[PBE+D4] NaAgCl2 (Amm2, no. 38): electron effective mass = 0.31 electron masses